| Formula | Space group | Method | Result |
|---|---|---|---|
| Sb₄Se₄Br₃Cl | Cm, monoclinic | rVV10 | softest optical mode frequency at q = 0 (negative if unstable) 23.63 1/cm |
| GaAlAsSb | P3m1 | TASK | directional harmonic mean hole mass ⟨1/mh*⟩⁻¹ 0.191 m₀ |